* Nd2MgRuO6 (P21/c): r2SCAN mean Bader basin volume (Nd) 15.8 Å³, mean Bader basin volume (Mg) 4.4 Å³, mean Bader basin volume (Ru) 10.4 Å³, mean Bader basin volume (O) 12.4 Å³
* MgHf (Pmmn): r2SCAN resistivity times mean free path along worst axis 67.2 ×10⁻¹⁶ Ω m²
* monoclinic Pd₆Pt₃Al (P2₁/m): r2SCAN volume 14.8 Å³/atom
* rhombohedral K₃HgI₃ (R-3): r²SCAN+rVV10 quadrupole coupling size (I) 24.2 MHz, highest NQR line (I) 7.05 MHz